Computed values

The 119Sn Mössbauer parameters of triclinic Mn5O8Sn (P1, No. 1) was studied in r2SCAN, where its mean isomer shift against CaSnO3 or SnO2 equals 0.75 mm/s. Within r2SCAN, the 119Sn Mössbauer parameters of rhombohedral LaSn6Sr (R-3m, No. 166) is found to have a mean isomer shift against CaSnO3 or SnO2 of 2.51 mm/s. The 119Sn Mössbauer spectrum of Y2Ni3Sn5 (Cmc21) was studied in r2SCAN, where its mean isomer shift against CaSnO3 or SnO2 equals 1.89 mm/s. Within r2SCAN, the 119Sn Mössbauer parameters of NASICON-type O12P3RbSn2 is found to have a mean isomer shift against CaSnO3 or SnO2 of -0.29 mm/s. Within r2SCAN+rVV10, the 119Sn Mössbauer parameters of monoclinic LiSbSn2Te4 (P2/m, No. 10) is found to have a mean isomer shift against CaSnO3 or SnO2 of 3.41 mm/s. The 119Sn Mössbauer parameters of rhombohedral Se8Sn4Sr (R-3m, No. 166) was studied in r2SCAN+rVV10, where its mean isomer shift against CaSnO3 or SnO2 equals 2.07 mm/s. The 119Sn Mössbauer parameters of tetragonal AuCu3Sn4Sr2 (P-4m2, No. 115) was studied in r2SCAN, where its mean isomer shift against CaSnO3 or SnO2 equals 1.95 mm/s. Within r2SCAN, the 119Sn Mössbauer parameters of monoclinic Mg4Pd2Sn5 (P2/m, No. 10) is found to have a mean isomer shift against CaSnO3 or SnO2 of 2.39 mm/s. The 119Sn Mössbauer parameters of cubic BiMg8Sn4 (Pm-3m, No. 221) was studied in r2SCAN, where its mean isomer shift against CaSnO3 or SnO2 equals 1.97 mm/s. The 119Sn Mössbauer spectrum of Ca2ScPd4Sn3 (P-4m2) was studied in r2SCAN, where its mean isomer shift against CaSnO3 or SnO2 equals 1.71 mm/s. Within r2SCAN+rVV10, the 119Sn Mössbauer spectrum of InSn4Te5 (R-3m) is found to have a mean isomer shift against CaSnO3 or SnO2 of 3.40 mm/s. Within r2SCAN, the 119Sn Mössbauer parameters of monoclinic La2PtSn2 (C2/m, No. 12) is found to have a mean isomer shift against CaSnO3 or SnO2 of 1.87 mm/s. Within r2SCAN, the 119Sn Mössbauer parameters of hexagonal Sn6Ti6Zr (P6/mmm, No. 191) is found to have a mean isomer shift against CaSnO3 or SnO2 of 1.86 mm/s. Within r2SCAN, the 119Sn Mössbauer spectrum of CaAgSn2 (Cmcm) is found to have a mean isomer shift against CaSnO3 or SnO2 of 2.02 mm/s. Within r2SCAN, the 119Sn Mössbauer parameters of tetragonal CaCoSn3 (I4mm, No. 107) is found to have a mean isomer shift against CaSnO3 or SnO2 of 2.13 mm/s. The 119Sn Mössbauer spectrum of Rh4Sn5 (Fmmm) was studied in r2SCAN, where its mean isomer shift against CaSnO3 or SnO2 equals 1.95 mm/s. Within r2SCAN, the 119Sn Mössbauer parameters of monoclinic Ge2Ir2La4Sn3 (C2/m, No. 12) is found to have a mean isomer shift against CaSnO3 or SnO2 of 1.90 mm/s. The 119Sn Mössbauer parameters of orthorhombic La3Sn4Zn4 (Immm, No. 71) was studied in r2SCAN, where its mean isomer shift against CaSnO3 or SnO2 equals 1.72 mm/s. Within r2SCAN, the 119Sn Mössbauer spectrum of Ni12Sn3As (P4/mmm) is found to have a mean isomer shift against CaSnO3 or SnO2 of 1.40 mm/s. The 119Sn Mössbauer spectrum of Sc3Pt4Sn4 (Immm) was studied in r2SCAN, where its mean isomer shift against CaSnO3 or SnO2 equals 1.51 mm/s. The 119Sn Mössbauer parameters of orthorhombic Sn2Y (Cmmm, No. 65) was studied in r2SCAN, where its mean isomer shift against CaSnO3 or SnO2 equals 2.20 mm/s. The 119Sn Mössbauer spectrum of LaSn2 (Cmmm) was studied in r2SCAN, where its mean isomer shift against CaSnO3 or SnO2 equals 2.27 mm/s. Within r2SCAN, the 119Sn Mössbauer spectrum of Sr2Rh4CuSn3 (P-4m2) is found to have a mean isomer shift against CaSnO3 or SnO2 of 1.74 mm/s. Within r2SCAN, the 119Sn Mössbauer parameters of monoclinic Ca2Pd2Sn3 (C2/m, No. 12) is found to have a mean isomer shift against CaSnO3 or SnO2 of 1.92 mm/s.